Computed values

An ultrathin sheet of Sb2SeTe2 [#10] (3 layers) was studied in HSE12, where its EA equals 4.43 eV.
Within HISS+SOC, a sheet of BiAsSe3 (remark: doubtful) is found to have an EA of 5.13 eV.